Computed values

formula & theory & shortest O-Rh distance (adsorbate O, surface Rh) [Å] & shortest C-Rh distance (adsorbate C, surface Rh) [Å] & longest intra-adsorbate O-C bond length [Å] \\
\hline
CO2 adsorbed on Rh(211) & rev-vdW-DF2 & 2.10 & 2.17 & 1.35 \\